Computed values

HO2⁻-mediated cleavage of the Si-N bond of the silicon nitride cluster model Si(NH2)F2-N(SiH3)2 in water, the O-O bond of HO2⁻ staying intact, with 3 extra explicit water molecules and 1 M etchant, via an associative route by ωB97M-V/SMD//B3LYP-D4 (remark: this method missed its lab check) -> free energy of the fifth transition state (hydrogen transfer) with respect to the isolated reactants at 25 °C -14.9 kJ mol⁻¹, ΔG(INT5, adduct) at 25 °C relative to separated reactants -18.2 kJ mol⁻¹, Gibbs free energy of TS6 (Si-N bond cleavage) relative to the separated reactants at 25 °C -8.9 kJ mol⁻¹, relative free energy of the product complex (PC) at 25 °C, with the sum of the isolated reactants set to zero -75.3 kJ mol⁻¹